Calculated properties

## nitrogen atom adsorbed on the Si/Ti termination of Ti5Si3(0001), 2 N adatoms per cell (4.2 nm⁻²), the most weakly bound one in its preferred site while the rest remain adsorbed
rev-vdW-DF2 results
remark: metastable, as a structure with one of the layer's atoms under the surface lies lower
N z-coordinate relative to the top atoms of the clean slab (positive towards vacuum): 0.32 Å
shortest d(N–Si): 1.72 Å
shortest d(N–Ti): 1.88 Å
nearest-neighbor N–N distance between this atom and the rest of the layer: 3.43 Å
partial charge on N from Bader analysis: -1.72 e

## transition state for diffusion of N into the Si-terminated hexagonal MoSi2(10-11) surface, 5.6 N nm⁻² adsorbed layer with 4 atoms per cell, most weakly bound atom, between its lowest-energy site at depth 0 to 2.15 Å and that at depth 2.15 to 4.3 Å, other atoms of the layer left on the surface
rev-vdW-DF2 results
remark: the layer reconstructs the surface, and other reconstructions may be lower
N z-coordinate relative to the top atoms of the clean slab (positive towards vacuum): -2.38 Å
shortest d(N–Si): 1.78 Å
shortest d(N–Mo): 1.96 Å
nearest-neighbor N–N distance between this atom and the rest of the layer: 3.01 Å
partial charge on N from Bader analysis: -1.76 e

## N at a subsurface interstitial site of Al-terminated Al3Ta(110), 1.4 N atoms/nm², lowest-energy site 2.15–5 Å below the surface
rev-vdW-DF2 results
N z-coordinate relative to the top atoms of the clean slab (positive towards vacuum): -3.91 Å
shortest d(N–Al): 1.98 Å
shortest d(N–Ta): 2.09 Å
partial charge on N from Bader analysis: -2.52 e

## subsurface interstitial N under the Si/Ti-terminated C54-TiSi2(131) surface, axes a < b < c, 1.4 N atoms/nm², most stable site up to 2.15 Å deep
rev-vdW-DF2 results
N z-coordinate relative to the top atoms of the clean slab (positive towards vacuum): -0.64 Å
shortest d(N–Si): 1.81 Å
shortest d(N–Ti): 1.91 Å
partial charge on N from Bader analysis: -1.94 e

## N at a subsurface interstitial site of Al-terminated NiAl(100), 4.5 N/nm² adlayer (3 per cell), weakest-bound atom placed in its most stable position 2.15 to 4.3 Å beneath the surface, all others adsorbed
rev-vdW-DF2 results
N z-coordinate relative to the top atoms of the clean slab (positive towards vacuum): -4.12 Å
shortest d(N–Ni): 1.90 Å
shortest d(N–Al): 1.93 Å
nearest-neighbor N–N distance between this atom and the rest of the layer: 5.66 Å
partial charge on N from Bader analysis: -2.17 e